Within isotropic Eliashberg theory in r2SCAN, Ni2ZnIn [Fm-3m] (spin-orbit: if heavy) is found to have a T_c from the isotropic Eliashberg equations using r2SCAN with any SOC correction applied of 0.0 K.
RuB2 [R-3m, #166] (spin-orbit: if heavy) was studied in isotropic Eliashberg theory in r2SCAN, where its T_c from the isotropic Eliashberg equations using r2SCAN with any SOC correction applied equals 17.3 K.
Within isotropic Eliashberg theory in r2SCAN, InRh3Ca2 [R-3m, #166] (spin-orbit: if heavy) is found to have a T_c from the isotropic Eliashberg equations using r2SCAN with any SOC correction applied of 1.0 K.